Calculated properties

monoclinic (P21/c) HfO2 with Sc on 3.12% of the cation sites and Nb on 3.12% of the cation sites, stress-free, one quasi-random Hf30ScNbO64 cell by r2SCAN+rVV10 -> effective coordination number of scandium 6.6, mean bond distance of Sc to its bonded neighbours 2.149 Å, effective coordination number of hafnium 6.7, mean bond distance of Hf to its bonded neighbours 2.125 Å, effective coordination number of niobium 6.4, mean bond distance of Nb to its bonded neighbours 2.041 Å
polar orthorhombic (Pca21) Hf0.5Zr0.5O2 with La on 3.12% of the cation sites, Sc on 3.12% of the cation sites and compensating vacancies on 1.56% of the O sites, stress-free, one quasi-random Hf15Zr15LaScO63 cell by r2SCAN+rVV10 -> effective coordination number of scandium 6.7, mean bond distance of Sc to its bonded neighbours 2.170 Å, effective coordination number of oxygen 3.4, mean bond distance of O to its bonded neighbours 2.138 Å
antipolar Pbca phase of ZrO2 with Sc substituted on 6.25% of the cation sites and 1.56% of the O sites vacant for charge compensation, in-plane lattice fixed to the polar phase's (111) plane at +2% biaxial strain, most stable orientation of this phase, one Zr30Sc2O63 special quasirandom structure by r2SCAN+rVV10 -> effective coordination number of scandium 6.3, mean bond distance of Sc to its bonded neighbours 2.160 Å, effective coordination number of zirconium 6.7, mean bond distance of Zr to its bonded neighbours 2.159 Å, effective coordination number of oxygen 3.4, mean bond distance of O to its bonded neighbours 2.158 Å
tetragonal (P42/nmc) HfO2 with Sc on 6.25% of the cation sites and Nb on 6.25% of the cation sites, stress-free, one quasi-random Hf28Sc2Nb2O64 cell by r2SCAN+rVV10 -> effective coordination number of scandium 6.2, mean bond distance of Sc to its bonded neighbours 2.148 Å, effective coordination number of hafnium 6.6, mean bond distance of Hf to its bonded neighbours 2.131 Å, effective coordination number of niobium 4.6, mean bond distance of Nb to its bonded neighbours 1.937 Å
non-polar orthorhombic (Pbcn) HfO2 with Sc on 12.5% of the cation sites and F on 6.25% of the anion sites, stress-free, one quasi-random Hf28Sc4O60F4 cell by r2SCAN+rVV10 -> effective coordination number of scandium 5.9, mean bond distance of Sc to its bonded neighbours 2.090 Å, effective coordination number of hafnium 5.8, mean bond distance of Hf to its bonded neighbours 2.077 Å, effective coordination number of oxygen 2.9, mean bond distance of O to its bonded neighbours 2.074 Å
scandium and fluorine co-doped monoclinic HfO2 (P21/c) with cation-site and anion-site dopant fractions of 6.25% and 3.12% respectively, stress-free, Hf30Sc2O62F2 SQS supercell, one configuration by r2SCAN+rVV10 -> effective coordination number of scandium 6.8, mean bond distance of Sc to its bonded neighbours 2.141 Å, effective coordination number of hafnium 6.7, mean bond distance of Hf to its bonded neighbours 2.125 Å, effective coordination number of oxygen 3.5, mean bond distance of O to its bonded neighbours 2.125 Å
wurtzite-structure AlN with an overall cation-site Sc fraction of 25% and the dopants filling adjacent cation layers along c in turn, relaxed lattice, Al36Sc12N48 simulation cell by r2SCAN+rVV10 -> effective coordination number of scandium 3.9, mean bond distance of Sc to its bonded neighbours 2.024 Å, effective coordination number of aluminum 4.0, mean bond distance of Al to its bonded neighbours 1.915 Å, effective coordination number of nitrogen 3.9, mean bond distance of N to its bonded neighbours 1.937 Å
tetragonal (P42/nmc) HfO2 with Sc on 3.12% of the cation sites and F on 1.56% of the anion sites, stress-free, one quasi-random Hf31ScO63F cell by r2SCAN+rVV10 -> effective coordination number of scandium 6.1, mean bond distance of Sc to its bonded neighbours 2.118 Å, effective coordination number of hafnium 6.6, mean bond distance of Hf to its bonded neighbours 2.138 Å, effective coordination number of oxygen 3.3, mean bond distance of O to its bonded neighbours 2.137 Å
TiO2:Sc,Sb (rutile, 2 Sc_Ti + 2 Sb_Ti in 8 f.u.), space group C2/m, lowest-energy configuration sampled, fully relaxed at zero pressure by r2SCAN+rVV10 (remark: not checked against measurements) -> Sc effective coordination number 6, largest Sc displacement magnitude u_max from ideal positions 0.00 Å, average Sb–ligand bond length 1.987 Å, shortest Sb–X bond (X = any bonded atom) 1.959 Å, Sb effective coordination number 6, largest Sb displacement magnitude u_max from ideal positions 0.06 Å
charge-compensated Sc-doped tetragonal Hf0.5Zr0.5O2 (P42/nmc) with Sc on 6.25% of cation sites and vacancies on 1.56% of O sites, in-plane lattice fixed to the polar phase's (001) plane at -2% biaxial strain, most stable orientation of this phase, one Hf15Zr15Sc2O63 special quasirandom structure by r2SCAN+rVV10 -> effective coordination number of scandium 6.6, mean bond distance of Sc to its bonded neighbours 2.147 Å, effective coordination number of hafnium 6.8, mean bond distance of Hf to its bonded neighbours 2.129 Å, effective coordination number of zirconium 7.0, mean bond distance of Zr to its bonded neighbours 2.153 Å
tetragonal (P42/nmc) HfO2 with Sc on 6.25% of the cation sites and Ta on 6.25% of the cation sites, stress-free, one quasi-random Hf28Sc2Ta2O64 cell by r2SCAN+rVV10 -> effective coordination number of scandium 6.0, mean bond distance of Sc to its bonded neighbours 2.138 Å, effective coordination number of hafnium 6.5, mean bond distance of Hf to its bonded neighbours 2.131 Å, effective coordination number of tantalum 5.8, mean bond distance of Ta to its bonded neighbours 2.006 Å
Sc/Nb co-substituted Pca2₁ HfO2 (Sc on 12.5% of cation sites, Nb on 12.5% of cation sites), stress-free, Hf24Sc4Nb4O64 SQS supercell, one configuration by r2SCAN+rVV10 -> effective coordination number of scandium 6.6, mean bond distance of Sc to its bonded neighbours 2.151 Å, effective coordination number of hafnium 6.8, mean bond distance of Hf to its bonded neighbours 2.127 Å, effective coordination number of niobium 6.5, mean bond distance of Nb to its bonded neighbours 2.041 Å